[PBEsol] InGa3Al4N6P2 [Cm]: E_f = -0.6 eV atom⁻¹
[r2SCAN] Sr2Pt2Al3 [C2/m], (100) surface, 14.6 Å film: surface formation energy = 1.1 J/m2